First-principles data

| Formula | Space group | Functional | Result |
|---|---|---|---|
| Cu2NiSiO5 | C2/m | r²SCAN+U | average on-site force constant of Cu 220 N/m; average on-site force constant of Ni 182 N/m; average on-site force constant of Si 689 N/m; average on-site force constant of O 276 N/m |
| BrCLaN₂ | P2₁/m, no. 11 | r2SCAN meta-GGA | average on-site force constant of La 129 N/m; average on-site force constant of C 860 N/m; average on-site force constant of N 480 N/m; average on-site force constant of Br 70 N/m |
| CoFeGe₂O₆ | C2/c, no. 15 | r²SCAN+U | average on-site force constant of Co 164 N/m; average on-site force constant of Fe 170 N/m; average on-site force constant of Ge 555 N/m; average on-site force constant of O 253 N/m |
| niobium germanide (Nb₅Ge₃) | I4/mcm, no. 140 | r2SCAN meta-GGA | average on-site force constant of Nb 191 N/m; average on-site force constant of Ge 182 N/m |
| Cu7Al | Fm-3m | r2SCAN meta-GGA | average on-site force constant of Cu 110 N/m; average on-site force constant of Al 131 N/m |
| L12 Mn3Sb | Pm-3m | r2SCAN meta-GGA | average on-site force constant of Mn 81 N/m; average on-site force constant of Sb 133 N/m |
| Ag₂GeS₃ | Imm2, no. 44 | r2SCAN meta-GGA | average on-site force constant of Ag 45 N/m; average on-site force constant of Ge 218 N/m; average on-site force constant of S 130 N/m |
| ordered Ge₀.₁₂₅Si₀.₈₇₅ | P4̄3m, no. 215 | r2SCAN meta-GGA | average on-site force constant of Ge 208 N/m; average on-site force constant of Si 218 N/m |
| As₂CuLa₂MnO₂ | P4̄m2, no. 115 | r2SCAN meta-GGA | average on-site force constant of La 166 N/m; average on-site force constant of Mn 118 N/m; average on-site force constant of Cu 61 N/m; average on-site force constant of As 107 N/m; average on-site force constant of O 130 N/m |
| B2 GaRu | - | r2SCAN meta-GGA | average on-site force constant of Ru 148 N/m; average on-site force constant of Ga 152 N/m |
| barium nickel germanide (BaNiGe) | Pnma, no. 62 | r2SCAN meta-GGA | average on-site force constant of Ba 47 N/m; average on-site force constant of Ni 133 N/m; average on-site force constant of Ge 123 N/m |
| strontium zinc bismuth arsenide (Sr₂ZnBiAs) | Cmc2₁, no. 36 | r²SCAN+rVV10 | average on-site force constant of Sr 61 N/m; average on-site force constant of Zn 85 N/m; average on-site force constant of Bi 86 N/m; average on-site force constant of As 94 N/m |
| M'-ytterbium orthotantalate | - | r2SCAN meta-GGA | average on-site force constant of Yb 218 N/m; average on-site force constant of Ta 576 N/m; average on-site force constant of O 234 N/m |
| avogadrite (KBF4) | Pnma | r2SCAN meta-GGA | average on-site force constant of K 38 N/m; average on-site force constant of B 604 N/m; average on-site force constant of F 220 N/m |
| strontium calcium copper oxide (Sr₃CaCu₂O₆) | Cm, no. 8 | r2SCAN meta-GGA | average on-site force constant of Sr 138 N/m; average on-site force constant of Ca 105 N/m; average on-site force constant of Cu 234 N/m; average on-site force constant of O 134 N/m |
| AgCu2AsTe4 | I-42m | r²SCAN+rVV10 | average on-site force constant of Ag 57 N/m; average on-site force constant of Cu 79 N/m; average on-site force constant of As 132 N/m; average on-site force constant of Te 112 N/m |
| AgAlSe₄Si | I4̄, no. 82 | r²SCAN+rVV10 | average on-site force constant of Ag 52 N/m; average on-site force constant of Al 166 N/m; average on-site force constant of Si 243 N/m; average on-site force constant of Se 142 N/m |
| BZBP (Ba₃ZnB₅O₁₀(PO₄)) | Pmn2₁, no. 31 | r2SCAN meta-GGA | average on-site force constant of Ba 96 N/m; average on-site force constant of Zn 181 N/m; average on-site force constant of B 595 N/m; average on-site force constant of P 1011 N/m; average on-site force constant of O 370 N/m |
| D019 Fe₃Ge | - | r2SCAN meta-GGA | average on-site force constant of Fe 129 N/m; average on-site force constant of Ge 142 N/m |
| Na3VOS3 | Cmc21 | r2SCAN meta-GGA | average on-site force constant of Na 37 N/m; average on-site force constant of V 523 N/m; average on-site force constant of O 257 N/m; average on-site force constant of S 120 N/m |
| barium niobium oxide (Ba₂Nb₂O₇) | Cmc2₁, no. 36 | r2SCAN meta-GGA | average on-site force constant of Ba 115 N/m; average on-site force constant of Nb 520 N/m; average on-site force constant of O 193 N/m |
| AgMgO₄P | I4̄, no. 82 | r2SCAN meta-GGA | average on-site force constant of Ag 50 N/m; average on-site force constant of Mg 213 N/m; average on-site force constant of P 999 N/m; average on-site force constant of O 342 N/m |
| InMg₂O₆Sb | R3, no. 146 | r2SCAN meta-GGA | average on-site force constant of Mg 172 N/m; average on-site force constant of In 274 N/m; average on-site force constant of Sb 583 N/m; average on-site force constant of O 222 N/m |
| cesium silver chloride (CsAg₄Cl₇) | Immm, no. 71 | r²SCAN+rVV10 | average on-site force constant of Cs 19 N/m; average on-site force constant of Ag 78 N/m; average on-site force constant of Cl 50 N/m |
| Cu₄La₃O₂P₄ | I4/mmm, no. 139 | r2SCAN meta-GGA | average on-site force constant of La 162 N/m; average on-site force constant of Cu 63 N/m; average on-site force constant of P 129 N/m; average on-site force constant of O 140 N/m |
| Ba₃OTe₂ | Pnma, no. 62 | r²SCAN+rVV10 | average on-site force constant of Ba 74 N/m; average on-site force constant of O 75 N/m; average on-site force constant of Te 56 N/m |
| alpha-AgCuO₄P | - | r2SCAN meta-GGA | average on-site force constant of Ag 56 N/m; average on-site force constant of Cu 197 N/m; average on-site force constant of P 921 N/m; average on-site force constant of O 319 N/m |
| B1 sodium fluoride | - | r2SCAN meta-GGA | average on-site force constant of Na 72 N/m; average on-site force constant of F 71 N/m |
| rubidium manganese antimonide (RbMnSb) | P4/nmm, no. 129 | r²SCAN+rVV10 | average on-site force constant of Rb 33 N/m; average on-site force constant of Mn 74 N/m; average on-site force constant of Sb 93 N/m |
| FrCmCl₄ | P1̄, no. 2 | r²SCAN+rVV10 | average on-site force constant of Fr 31 N/m; mean self-force constant of the Cm atoms 149 N/m; average on-site force constant of Cl 60 N/m |
| AuGeS | Pmn21 | r2SCAN meta-GGA | average on-site force constant of Au 120 N/m; average on-site force constant of Ge 140 N/m; average on-site force constant of S 94 N/m |
| AgInO₈S₂ | C2/m, no. 12 | r2SCAN meta-GGA | average on-site force constant of Ag 43 N/m; average on-site force constant of In 268 N/m; average on-site force constant of S 1212 N/m; average on-site force constant of O 362 N/m |